free-standing rutile (P42/mnm) SnO2(100) slab with 3 cation layers, clean surface | r2SCAN+rVV10 (remark: not checked against measurements) | average bond distance in metal layer 1 counting inward from the surface (mean of top and bottom): 2.047 Å | average bond distance in metal layer 2 counting inward from the surface (mean of top and bottom): 2.061 Å
freestanding (001)-oriented Hf0.5Zr0.5O2 thin film 6 cation layers thick, cut from the ferroelectric orthorhombic Pca2_1 phase, H2O coverage of 1 per 26 Å² on each side, polar axis along [001], Hf and Zr on alternating planes, faces identified by the as-cut polarization | r2SCAN+rVV10 (remark: not checked against measurements; the film left that phase as it relaxed, and what it became depends on the search) | average bond length d_avg in cation layer 1 counted from the face on the positive side of the polarization: 2.111 Å | average bond length d_avg in cation layer 2 counted from the face on the positive side of the polarization: 2.126 Å | average bond length d_avg in cation layer 3 counted from the face on the positive side of the polarization: 2.132 Å | average bond length d_avg in cation layer 4 counted from the face on the positive side of the polarization: 2.123 Å | average bond length d_avg in cation layer 5 counted from the face on the positive side of the polarization: 2.131 Å | average bond length d_avg in cation layer 6 counted from the face on the positive side of the polarization: 2.087 Å
freestanding (100)-oriented monoclinic ZrO2 (P21/c) thin film with a thickness of 6 cation layers, -3% in-plane biaxial strain, unpassivated | r2SCAN+rVV10 (remark: not checked against measurements) | average bond distance in metal layer 1 counting inward from the surface (mean of top and bottom): 2.083 Å | average bond distance in metal layer 2 counting inward from the surface (mean of top and bottom): 2.124 Å | average bond distance in metal layer 3 counting inward from the surface (mean of top and bottom): 2.128 Å
a free-standing (0001) film of 6 cation layers cut from α (corundum, R-3c) Ga2O3, indexed on a 5.0 × 5.0 × 13.4 Å cell, bare | r2SCAN+rVV10 (remark: not checked against measurements) | average bond distance in metal layer 1 counting inward from the surface (mean of top and bottom): 1.891 Å | average bond distance in metal layer 2 counting inward from the surface (mean of top and bottom): 1.988 Å | average bond distance in metal layer 3 counting inward from the surface (mean of top and bottom): 1.987 Å
free-standing rutile (P42/mnm) TiO2(110) slab with 4 cation layers, (2×1) surface cell of 38 Å², 5 H2O adsorbed per side | r2SCAN+rVV10 (remark: not checked against measurements) | average bond distance in metal layer 1 counting inward from the surface (mean of top and bottom): 1.947 Å | average bond distance in metal layer 2 counting inward from the surface (mean of top and bottom): 1.952 Å
a free-standing (0001) film of 8 cation layers cut from α (corundum, R-3c) Al2O3, indexed on a 4.8 × 4.8 × 13.0 Å cell, with 2 H2O taken up on each face per 20 Å² cell | r2SCAN+rVV10 (remark: not checked against measurements) | average bond distance in metal layer 1 counting inward from the surface (mean of top and bottom): 1.821 Å | average bond distance in metal layer 2 counting inward from the surface (mean of top and bottom): 1.900 Å | average bond distance in metal layer 3 counting inward from the surface (mean of top and bottom): 1.900 Å | average bond distance in metal layer 4 counting inward from the surface (mean of top and bottom): 1.898 Å
free-standing (110) slab of tetragonal (P42/nmc) HfO2 with 6 cation layers, orientation given for a 3.6 × 3.6 × 5.2 Å bulk cell, each surface carrying 1 adsorbed HF per 26 Å² | r2SCAN+rVV10 (remark: not checked against measurements; it may have no barrier to the lower form; only metastable) | average bond distance in metal layer 1 counting inward from the surface (mean of top and bottom): 2.109 Å | average bond distance in metal layer 2 counting inward from the surface (mean of top and bottom): 2.161 Å | average bond distance in metal layer 3 counting inward from the surface (mean of top and bottom): 2.143 Å
substrate-free film of 2 cation layers cut parallel to (0001) from a wurtzite-type ZnO crystal (P63mc), bare, faces named by its polarization as cut | r2SCAN+rVV10 (remark: not checked against measurements; the film left that phase as it relaxed, and what it became depends on the search) | average bond length d_avg in cation layer 1 counted from the face on the positive side of the polarization: 1.873 Å | average bond length d_avg in cation layer 2 counted from the face on the positive side of the polarization: 1.873 Å
a free-standing (0001) film of 6 cation layers cut from wurtzite (P63mc) AlN, 2×2 cell, with 3 × (NH2⁻ added on the positive face and H⁺ added on the negative face) per 33 Å² cell | r2SCAN+rVV10 (remark: not checked against measurements) | average bond length d_avg in cation layer 1 counted from the face on the positive side of the polarization: 1.902 Å | average bond length d_avg in cation layer 2 counted from the face on the positive side of the polarization: 1.891 Å | average bond length d_avg in cation layer 3 counted from the face on the positive side of the polarization: 1.890 Å | average bond length d_avg in cation layer 4 counted from the face on the positive side of the polarization: 1.890 Å | average bond length d_avg in cation layer 5 counted from the face on the positive side of the polarization: 1.891 Å | average bond length d_avg in cation layer 6 counted from the face on the positive side of the polarization: 1.876 Å
substrate-free film of 6 cation layers cut parallel to (10-10) from a wurtzite-type GaN crystal (P63mc), (2×1) surface cell of 33 Å², 2 H2O adsorbed per side | r2SCAN+rVV10 (remark: not checked against measurements) | average bond distance in metal layer 1 counting inward from the surface (mean of top and bottom): 1.929 Å | average bond distance in metal layer 2 counting inward from the surface (mean of top and bottom): 1.948 Å | average bond distance in metal layer 3 counting inward from the surface (mean of top and bottom): 1.948 Å